Simulation summary

Formula, Space group, Theory, Result
tetragonal NbV5Rh2, P-4m2, r2SCAN meta-GGA, elastic constant C11 429 GPa; elastic constant C12 127 GPa; elastic constant C13 130 GPa; elastic constant C33 416 GPa; elastic constant C44 87.0 GPa; elastic constant C66 88.0 GPa
tetragonal Ni2AuGa2, P4/mbm, r2SCAN meta-GGA, elastic constant C11 229 GPa; elastic constant C12 140 GPa; elastic constant C13 126 GPa; elastic constant C33 223 GPa; elastic constant C44 53.2 GPa; elastic constant C66 53.7 GPa
orthorhombic WOF3, P2_12_12_1, r²SCAN+U, elastic constant C44 36.0 GPa; elastic constant C55 40.4 GPa; elastic constant C66 24.3 GPa
monoclinic Ba2TiTe4, P2_1/m, r²SCAN+rVV10, elastic constant C11 39.7 GPa; elastic constant C12 13.7 GPa; elastic constant C13 25.2 GPa; elastic constant C22 40.1 GPa; elastic constant C23 17.3 GPa; elastic constant C33 54.7 GPa
Sc4SbAs3, Cmmm, r2SCAN meta-GGA, elastic constant C11 156 GPa; elastic constant C12 32.5 GPa; elastic constant C13 69.3 GPa; elastic constant C22 191 GPa; elastic constant C23 33.8 GPa; elastic constant C33 152 GPa
TaRhP, Pnma, r2SCAN meta-GGA, elastic constant C44 92.5 GPa; elastic constant C55 78.8 GPa; elastic constant C66 122 GPa
monoclinic NiTi2Te4, C2/m, r2SCAN meta-GGA, elastic constant C44 48.3 GPa; elastic constant C55 36.4 GPa; elastic constant C66 30.4 GPa; elastic constant C15 -12.1 GPa; elastic constant C25 9.1 GPa; elastic constant C35 8.1 GPa
rhombohedral Cs2B12I12, R-3, r²SCAN+rVV10, elastic constant C11 16.4 GPa; elastic constant C12 9.5 GPa; elastic constant C13 7.7 GPa; elastic constant C33 13.5 GPa; elastic constant C44 5.7 GPa; elastic constant C14 -1.3 GPa
monoclinic Cs2Be2S3, C2/c, r²SCAN+rVV10, elastic constant C44 10.3 GPa; elastic constant C55 10.2 GPa; elastic constant C66 4.4 GPa; elastic constant C15 5.9 GPa; elastic constant C25 0.6 GPa; elastic constant C35 -1.9 GPa
PdPb2, I4/mcm, r2SCAN meta-GGA, elastic constant C11 112 GPa; elastic constant C12 59.1 GPa; elastic constant C13 56.0 GPa; elastic constant C33 104 GPa; elastic constant C44 13.4 GPa; elastic constant C66 23.1 GPa
triclinic MnCr3(PO4)6, P1, r²SCAN+U, elastic constant C24 6.6 GPa; elastic constant C25 -4.9 GPa; elastic constant C26 -2.2 GPa; elastic constant C34 3.7 GPa; elastic constant C35 -3.6 GPa; elastic constant C36 2.8 GPa
orthorhombic CrRh6Zn5, Cmmm, r2SCAN meta-GGA, elastic constant C44 117 GPa; elastic constant C55 115 GPa; elastic constant C66 52.2 GPa
alpha-ZnP2O6, C2/c, r2SCAN meta-GGA, elastic constant C46 -9.1 GPa
triclinic C4H6CdO6, P-1, r²SCAN+rVV10, elastic constant C24 2.1 GPa; elastic constant C25 -18.1 GPa; elastic constant C26 -1.3 GPa; elastic constant C34 -2.3 GPa; elastic constant C35 -33.5 GPa; elastic constant C36 -0.7 GPa
monoclinic CoRuSb4, P2/m, r2SCAN meta-GGA, elastic constant C46 -6.3 GPa
monoclinic CaFe2Ge2, C2/m, r2SCAN meta-GGA, elastic constant C44 60.1 GPa; elastic constant C55 60.5 GPa; elastic constant C66 60.2 GPa; elastic constant C15 -11.8 GPa; elastic constant C25 2.4 GPa; elastic constant C35 10.4 GPa